Calculated properties

formula & space group & method & volume-normalized absorption cross section of a small nanosphere in water (400–700 nm) [μm²/μm³] & volume-normalized absorption cross section of a small nanosphere in water (700–1350 nm) [μm²/μm³] \\
\hline
Pd$_{3}$Au$_{2}$In$_{4}$ & C2/m & r2SCAN & 19 & 3.9 \\